Computed values

compound	symmetry	system	functional	remark	ΔE with respect to the FM-initialized state [meV per V atom]
BaVSe3	P63/mmc	no spin	GGA-PBEsol	doubtful: it includes the strain energy of another functional's geometry	63.96